Calculated properties

| formula | space group | system | functional | remark | result |
|---|---|---|---|---|---|
| tetragonal ClGe2PZr2 | P4mm, No. 99 | neutral chlorine on the germanium site (ClGe), 24-atom cell | RPBE | - | N(E) within ~0.4 eV of EF 0.363 states/eV per atom |
| monoclinic As4BiGa5 | Cm, No. 8 | phosphorus substituting for arsenic (PAs) (site 2 of 2), 1 in 12 | DFT (PBEsol) | - | length of lattice vector a 7.067 Å; b-axis length 20.47 Å; unit-cell edge length c 4.059 Å; average distance from the dopant site to its 4 nearest neighbors 2.389 Å; volume change per atom -0.810 % |
| 4H-silicon carbide | P63mc, No. 186 | neutral carbon self-interstitial (C_i), 72-atom cell | DFT-LDA | doubtful: the moment doesn't fit the electron count, so bands are partly filled on this k-mesh | net magnetic moment of the simulation cell (spin only) 0.667 μ_B; highest spin moment of any atom 0.364 μ_B |
| TaVC | P3m1 | - | DFT (PBE) | - | E_form -0.53 eV/atom |
| monoclinic niobium molybdenum sulfide NbMoS4 | Cm, No. 8 | - | vdW-DF-C09 | - | N(E) within ~0.2 eV of EF 0.495 states/eV per atom |
| tetragonal cerium nickel borocarbide (100) surface | I4/mmm, No. 139 | 3.6 Å film | DFT (PBEsol) | - | E_vac − EF 4.13 eV |
| trigonal GeSSe | P3m1, No. 156 | two-dimensional crystal, 3 layers | DFT-LDA | doubtful | E_vac − EF 6.24 eV |
| Cd3SSe2 | Immm | (001) surface, 11.8 Å film | r2SCAN meta-GGA | - | average nearest-neighbor distance 2.686 Å; z_max − z_min of the slab's atomic positions 10.14 Å; shortest nearest-neighbor distance 2.577 Å |
| rhombohedral lithium magnesium mercury germanide Li4MgHg2Ge (11-20) surface | R3m, No. 160 | 11.4 Å film | PET-MAD-S 1.6 (machine-learned potential) | - | surface energy σ 0.64 J m-2 |
| hexagonal indium (0001) surface | P63/mmc, No. 194 | 8.3 Å film | revPBE | - | N(E) within ~0.2 eV of EF 0.565 states/eV per atom |
| γ-molybdenum monocarbide (11-20) surface | - | 7.3 Å film | MACE-MPA-0 (machine-learned potential) | - | surface energy σ 3.20 J m-2 |
| Fe3CoPdNi | Amm2 | - | SevenNet-l3i5 (machine-learned potential) | - | Voigt–Reuss–Hill shear modulus 58.30 GPa; Young's modulus (Voigt–Reuss–Hill average) 157.8 GPa |
| hexagonal Sc-V compound Sc2V (11-20) surface | P-6m2, No. 187 | 7.0 Å film | DFT (PBEsol) | - | average nearest-neighbor distance 2.761 Å; z_max − z_min of the slab's atomic positions 4.794 Å; shortest nearest-neighbor distance 2.611 Å |
| orthorhombic Ge2Si2TiW | F222, No. 22 | vanadium substituting for titanium, 25% V | DFT (PBEsol) | - | length of lattice vector a 4.708 Å; b-axis length 8.360 Å; unit-cell edge length c 8.665 Å; average distance from the dopant site to its 14 nearest neighbors 2.835 Å; volume change per atom -0.811 % |
| trigonal ordered InSe0.75S0.25 | P3m1, No. 156 | neutral selenium on the sulfur site (SeS), 32-atom cell, from the pure elements | PBE+D3(BJ) | - | defect formation enthalpy ΔHf 0.19 eV |
| monoclinic GeSi3TaTi (100) surface | C2, No. 5 | 8.5 Å film | RPBE | - | E_vac − EF 4.12 eV |